DFT results

- BaGa2 [#141]: PET-MAD-S 1.6 (machine-learned potential) (remark: doubtful: the cell is unstable against strain in DFT) bulk modulus B 37 GPa